{"compound": "Ca3Ir", "space_group": "Cmcm", "method": "r²SCAN+rVV10", "formation energy [eV per atom]": -0.27}